[r²SCAN] TiMo2Mn [F-43m]: density of states within about 0.4 eV of the Fermi energy = 0.698 states/eV per atom
[GGA-PBEsol] W4MoSi10 [Immm], neutral Si vacancy (next to 1 Mo, 5 Si and 4 W), 30-atom cell: density of states within about 0.4 eV of the Fermi energy = 0.326 states/eV per atom
[HSE] TaCoAl₅ [#123], Ir_Co center, site fraction 1/4: density of states within about 0.4 eV of the Fermi energy = 0.361 states/eV per atom
[GGA-PBEsol] TaNbP2 [Pm]: density of states within about 0.4 eV of the Fermi energy = 0.496 states/eV per atom, mixing enthalpy with respect to Cmcm TaP and Cmcm NbP = -0.882 meV per atom
[r2SCAN+D3(BJ)-ATM] Hf₄NbC₄ [#87], neutral Neᵢ center, simulation box of 36 atoms: density of states within about 0.4 eV of the Fermi energy = 0.327 states/eV per atom
[optB88-vdW] Ti₆O [#12], Bi_Ti center, site fraction 1/24: density of states within about 0.4 eV of the Fermi energy = 1.019 states/eV per atom
[HSE] Hf₃Cu₄SiGe [#174]: density of states within about 0.4 eV of the Fermi energy = 0.244 states/eV per atom
[r²SCAN] TaRuSi [P21/m]: density of states within about 0.4 eV of the Fermi energy = 0.582 states/eV per atom